Simulation summary

a-W$_{0.56}$B$_{0.1}$N$_{0.34}$; r2SCAN (remark: a learned potential made the glass; not converged); S(300 K) -2.0 μV/K
amorphous Ni60Nb40; r2SCAN (remark: a learned potential made the glass; not converged); S(300 K) -0.4 μV/K
amorphous Ta65Ni35; r2SCAN (remark: a learned potential made the glass; not converged); S(300 K) 0.6 μV/K
Ti$_{0.5}$Cu$_{0.5}$ amorphous alloy; r2SCAN (remark: a learned potential made the glass; not converged); S(300 K) 1.5 μV/K
amorphous Ta63Zr37; r2SCAN (remark: a learned potential made the glass; some cells are partly ordered; not converged); S(300 K) 3.3 μV/K
Mo$_{0.5}$Ni$_{0.5}$ amorphous alloy; r2SCAN (remark: a learned potential made the glass; some cells are partly ordered; not converged); S(300 K) 2.5 μV/K
Ta$_{0.62}$Nb$_{0.23}$Pd$_{0.07}$B$_{0.08}$ amorphous alloy; r2SCAN (remark: a learned potential made the glass; not converged); S(300 K) 1.8 μV/K
Mo$_{0.62}$B$_{0.38}$ amorphous alloy; r2SCAN (remark: a learned potential made the glass; not converged); S(300 K) -0.6 μV/K
non-crystalline Ta51Cu27N22; r2SCAN (remark: a learned potential made the glass; not converged); S(300 K) -0.8 μV/K
a-Cu$_{0.68}$N$_{0.32}$; r2SCAN (remark: a learned potential made the glass; not converged); S(300 K) 9.0 μV/K
Cu$_{0.44}$Zr$_{0.29}$Ni$_{0.16}$B$_{0.11}$ amorphous alloy; r2SCAN (remark: a learned potential made the glass; not converged); S(300 K) 0.2 μV/K
amorphous Ti55Al27Nb18; r2SCAN (remark: a learned potential made the glass; some cells are partly ordered; not converged); S(300 K) 4.6 μV/K